Calculations on TaSb4 [C2/c, no. 15] (on the lattice of VSb4) with PBEsol+SOC yield a calculated band gap of 0.00 eV. With SG4, we obtain for dimolybdenum carbide [P-3m1, no. 164] a density of states within about 0.2 eV of the Fermi level of 0.473 states/eV per atom, a mean Fermi velocity of 6.392 10⁵ m/s, a Drude plasma energy (mean over directions) of 6.580 eV, a Drude plasma energy (in the basal plane) of 6.045 eV, a Drude plasma energy (along c) of 7.536 eV and a resistivity times mean free path, ρλ (mean over directions) of 7.741 10⁻¹⁶ Ω m².